Simulation summary

monoclinic indium(III) selenide (In2Se3) (C2/m, #12) by HSE06 → calculated band gap 1.00 eV; vs experiment: In2Se3 (phase not stated): band gap 1.3 eV (indirect, bulk)
rhombohedral barium tantalum tungsten oxide (Ba2Ta3WO12) (R-3m, #166) by r²SCAN+U → gap slope with pressure 28.2 meV/GPa, calculated gap slope with log volume -2.86 eV, calculated least direct gap slope with log volume -2.50 eV, log moment slope with log volume 0.09, hydrostatic bulk modulus 101 GPa
orthorhombic intermetallic HfTi6In (Amm2, #38) by r2SCAN → electrons per atom (filled shells, In 5p) 2.8, band centre from the Fermi level (filled shells, In 5p) -2.43 eV
AlPoBr (P21/c) by r²SCAN+rVV10 shifted to the HSE06 gap → onset of direct absorption at 1 per μm 3.14 eV, calculated onset above band gap 0.08 eV, onset of direct absorption at 10 per μm 3.52 eV, direct absorption at 589 nm 0.00 per μm, efficiency of an ideal solar cell 0.5 μm thick by direct absorption 3.2 %